Task: estimate the TASK result for a sheet of WMoSSe3 in Pmc21 (2 layers) (remark: doubtful).
Answer: VBM depth below vacuum 5.54 eV

Q: What does r2SCAN meta-GGA give for a neutral N vacancy (site 2 of 6) in AlB2N3 in Pm (48-atom cell)?
A: The average outward breathing displacement of the defect's nearest neighbours is 0.042 Å and the largest displacement magnitude among host-lattice atoms is 0.386 Å.

Q: What does MS1 give for zirconium on the titanium site (site 3 of 3) in HfTi3Al2C2 in No. 156 (1 out of 12)?
A: The D(E) averaged from about 0.4 eV below to about 0.4 eV above E_F is 0.359 states/eV per atom.

Task: estimate the MACE-MPA-0 (machine-learned potential) result for the (110) surface of Fe5Ga in C2/m (10.4 Å film).
Answer: surface energy γ 2.48 J/m^2

Q: What does MACE-MPA-0+D3(BJ) (machine-learned potential) give for Sn2LaBi3Pb2O12 in No. 146?
A: The elastic stiffness constant C44 is 26.79 GPa, the highest zone-center phonon frequency of the computed cell is 575.5 cm^-1, the VRH Poisson's ratio is 0.317, the polycrystalline longitudinal sound velocity is 3.487 km/s, the S-wave velocity of the polycrystalline material is 1.805 km/s and the Θ_D (elastic) is 238.2 K.

Task: estimate the DFT (PBEsol) result for a neutral interstitial oxygen atom in HfMo2N3 in No. 182 (pure-element reservoirs, 36-atom supercell).
Answer: defect formation enthalpy ΔH_f 2.64 eV

Task: estimate the OFR2 result for MnFe4PdNi4 in No. 99.
Answer: D(E) averaged from about 0.4 eV below to about 0.4 eV above E_F 0.726 states/eV per atom, DOS spin polarization near E_F -41.18 % and maximum local spin moment 3.491 μB

Q: What does AM05 give for Cd substituting for Mo in MoP2 in Cmc21 (1 in 12) (remark: doubtful: it includes the strain energy of another functional's geometry)?
A: The ΔE_sub is 4.52 eV.

Q: What does HISS give for In3GaAl3P7 in No. 44?
A: The computed max. energy gap near E_F is 2.326 eV and the computed gap between the highest occupied and lowest unoccupied levels is 2.326 eV.

Q: What does optB88-vdW give for Al substituting for Zn (site 1 of 2) in Mg2Zn3O5 in Cm (1 in 9) (remark: doubtful: it includes the strain energy of another functional's geometry)?
A: The ΔE_sub is -2.35 eV.

Q: What does HSE12 give for the (100) surface of Cs2SnBr4I2 in No. 139 (11.9 Å thick)?
A: The electron affinity is 4.71 eV.

Q: What does r2SCAN meta-GGA give for a neutral titanium-on-palladium antisite defect in Ti3CoPd2 in No. 123 (24-atom simulation cell) (remark: doubtful: it relaxed to a cell whose proportions differ from the given one's by over 8%)?
A: The D(E) averaged from about 0.4 eV below to about 0.4 eV above E_F is 0.917 states/eV per atom, the DOS spin polarization near E_F is 22.13 %, the total magnetization of the cell is 9.708 μB and the maximum local spin moment is 1.490 μB.